Computed values

Formula, Case, Method, Remark, E(adsorbed products) − E(separated reactants) [eV]
amorphous HfO2 bearing 6.7 fluorine atoms per square nanometer, "reaction Hf(NMe2)4 → Hf(NMe2)3* + NMe2* (Hf(NMe2)4 = tetrakis(dimethylamido)hafnium), 1.19 nm² cell", ωB97M-V//r²SCAN+rVV10, not checked against measurements; one patch of a glass that a learned potential made; the slab has a lower form, -3.11